Computed values

PET-MAD-S 1.6 (machine-learned potential) run on HfTiAg₂ [P4mm, #99] (remark: without LO-TO splitting) finished: highest phonon wavenumber at q = 0 (without LO–TO splitting) = 242 cm-1
PET-OMat-S (machine-learned potential) run on Ag₄SnBi [P4/mmm, #123] (remark: without LO-TO splitting) finished: highest phonon wavenumber at q = 0 (without LO–TO splitting) = 129 cm-1